protactinium tetrafluoride (PaF4) in P-42_1c by r²SCAN -> closest Pa–F contact distance 2.28 Å
K4U3Si4O17 in C2/m by r2SCAN+U -> closest Si–O contact distance 1.62 Å, closest U–O contact distance 2.01 Å, closest K–O contact distance 2.80 Å
Ag15AuIn4 in P4/mmm by r²SCAN -> shortest Ag–Ag bond length 2.90 Å, closest Ag–Au contact distance 2.90 Å, closest Ag–In contact distance 2.94 Å
Sr4Nb2O9 in Immm by r²SCAN -> closest Nb–O contact distance 1.88 Å, closest Sr–O contact distance 2.37 Å
Np2AmO6 in P-3m1 by r2SCAN+U -> closest Np–O contact distance 2.32 Å, closest Am–O contact distance 2.34 Å
Cr5Rh in P4/mmm by r²SCAN -> shortest Cr–Cr bond length 2.54 Å, closest Cr–Rh contact distance 2.63 Å
KCu2(SeO4)2(OH)2 in C2/m by r²SCAN -> closest H–O contact distance 1.00 Å, closest Se–O contact distance 1.61 Å, closest Cu–O contact distance 1.87 Å, closest K–O contact distance 2.69 Å
SrCu2Ge in P6_3/mmc by r²SCAN -> closest Cu–Ge contact distance 2.46 Å, closest Sr–Cu contact distance 3.05 Å
Cs3BiV2O8 in P-3m1 by r²SCAN -> closest V–O contact distance 1.65 Å, closest Bi–O contact distance 2.35 Å, closest Cs–O contact distance 2.92 Å
CoRh2Pt in I-4m2 by r²SCAN -> closest Co–Pt contact distance 2.67 Å, closest Co–Rh contact distance 2.67 Å, shortest Rh–Rh bond length 2.67 Å
NpS2 in Fm-3m by r²SCAN -> closest Np–S contact distance 2.81 Å
Ni2Ge3S3 in R-3 by r²SCAN -> closest Ni–S contact distance 2.31 Å, closest Ni–Ge contact distance 2.37 Å